Calculated properties

## titania (anatase), +2.4% biaxial strain in the (001) plane
PET-OMAD-S (machine-learned potential) results
energy relative to the unstrained cell: 11.30 meV/atom
mean in-plane stress, positive in tension: 6.790 GPa

## Zn₅Mg₃O₈ (Pm), +2% uniaxial strain along [001]
PET-OMAD-S+D3(BJ) (machine-learned potential) results
energy relative to the unstrained cell: 1.438 meV/atom
uniaxial stress, positive in tension: 2.078 GPa

## hexagonal-diamond germanium (P6₃/mmc), +2.4% biaxial strain in the (10-10) plane
DFT-HSE06 results
remark: doubtful: it includes the strain energy of another functional's geometry
energy relative to the unstrained cell: 15.11 meV/atom

## Zn₂CdMgO₄ (Amm2), +2% uniaxial strain along [100], other dimensions held
DFT-PBE results
energy relative to the unstrained cell: 2.830 meV/atom
uniaxial stress, positive in tension: 3.438 GPa

## GaAlO3 (Cm), +2% uniaxial strain along [010]
MACE-MPA-0+D3(BJ) (machine-learned potential) results
energy relative to the unstrained cell: 3.498 meV/atom
uniaxial stress, positive in tension: 5.488 GPa

## CdGePAs (R3m), -3% uniaxial strain along [0001]
PET-OMAD-S (machine-learned potential) results
energy relative to the unstrained cell: 5.335 meV/atom
uniaxial stress, positive in tension: -2.268 GPa

## Zn₂SSe (P4̄m2), +0.75% biaxial strain in the (001) plane
Stillinger-Weber (force field) results
energy relative to the unstrained cell: 0.760 meV/atom
mean in-plane stress, positive in tension: 0.755 GPa

## ZnCdSe₂ (Cm), -2.4% biaxial strain in the (001) plane, other dimensions held
Stillinger-Weber (force field) results
energy relative to the unstrained cell: 13.52 meV/atom
mean in-plane stress, positive in tension: -3.695 GPa